| formula | symmetry | method | hyperbolic window width [eV] | average interband dielectric loss factor ε″ over the 800–2500 nm band |
|---|---|---|---|---|
| Pt2Ge3 | P63/mmc | r²SCAN | 0.00 | 37 |
| Pt2Rh6Mo | C2/m | r²SCAN | 0.00 | 112 |
| La8Zn2In | C2/m | r²SCAN | 0.00 | 55 |
| LaMgAu4Ga2 | R-3m | r²SCAN | 0.00 | 49 |
| Ga7Mg3 | C2/m | r²SCAN | 0.00 | 91 |
| PtIrSr6 | Amm2 | r²SCAN+rVV10 | 0.00 | 26 |
| YIrAl4 | Cmcm | r²SCAN | 0.00 | 38 |
| GaAuMgCa | C2/m | r²SCAN | 0.00 | 41 |
| Pt5Sc3 | Cmmm | r²SCAN | 0.00 | 39 |
| Nb2FePt | P4/mmm | r²SCAN | 0.00 | 54 |
| Al2ZnAu2CuSc2 | P-4m2 | r²SCAN | 0.00 | 25 |
| Ag3Pd2La3 | Cmcm | r²SCAN | 0.00 | 36 |